Simulation summary

| formula | system | method | remark | result |
|---|---|---|---|---|
| reaction H3PO4 + Cd(OH)(TeH)(H2O)2 → P(O)(OH)2(OCd(OH)(H2O)2) + TeH2 in aqueous solution | undissociated solutes at 1 mol L⁻¹ in pure water, no explicit solvent molecules | ωB97M-V/SMD//B3LYP-D4 | checked against only a few measurements | Gibbs energy of reaction at 25 °C 21.4 kJ/mol; electronic energy of reaction 3.7 kJ/mol |
| process SiF3(PH2) + H2O → SiF3(OH) + PH3 in the aqueous phase | undissociated solutes at 1 mol L⁻¹ in pure water, no explicit solvent molecules | DLPNO-CCSD(T)/CBS//B3LYP-D4 plus ωB97M-V/SMD solvation | checked against only a few measurements | Gibbs energy of reaction at 25 °C -92.6 kJ/mol |
| the aqueous reaction H2O + SiH3(OH) → SiH2(OH)2 + H2 | undissociated molecules at 1 mol/L in pure water, no explicit solvent | DLPNO-CCSD(T)/CBS//B3LYP-D4 plus ωB97M-V/SMD solvation | checked against only a few measurements | Gibbs energy of reaction at 25 °C -83.3 kJ/mol |
| reaction SiF(OH)2(CH3) + H3PO4 → CH4 + SiF(OH)2(OP(O)(OH)2) in water | undissociated solutes at 1 mol L⁻¹ in pure water, no explicit solvent molecules | ωB97M-V/C-PCM//B3LYP-D4 | checked against only a few measurements | Gibbs energy of reaction at 25 °C -88.0 kJ/mol |
| the aqueous reaction HF + SiF3(NHSiF3) → SiF4 + SiF3(NH2) | undissociated molecules at 1 mol/L in pure water, no explicit solvent | r²SCAN-D4/SMD//B3LYP-D4 | checked against only a few measurements; the continuum hydrates HF too weakly | Gibbs energy of reaction at 25 °C -68.7 kJ/mol |
| process HF + Hf(OH)(OSiH3)3 → SiH3(OH) + HfF(OH)(OSiH3)2 in the aqueous phase | undissociated solutes at 1 mol L⁻¹ in pure water, no explicit solvent molecules | r²SCAN-D4/SMD//B3LYP-D4 | checked against only a few measurements; the continuum hydrates HF too weakly | Gibbs energy of reaction at 25 °C -37.7 kJ/mol |
| process HF + Si(SiH3)3(NHSiH3) → SiF(SiH3)3 + SiH3(NH2) in the aqueous phase | undissociated solutes at 1 mol L⁻¹ in pure water, no explicit solvent molecules | ωB97M-V/SMD//B3LYP-D4 | checked against only a few measurements; the continuum hydrates HF too weakly | Gibbs energy of reaction at 25 °C -58.1 kJ/mol; electronic energy of reaction -49.9 kJ/mol |
| conversion of In(OH)2(OInCl2(H2O))(H2O) into InFCl2(H2O) and In(OH)3(H2O) by reaction with HF in water | undissociated solutes at 1 mol L⁻¹ in pure water, no explicit solvent molecules | ωB97M-V/C-PCM//B3LYP-D4 | checked against only a few measurements | Gibbs energy of reaction at 25 °C 13.4 kJ/mol |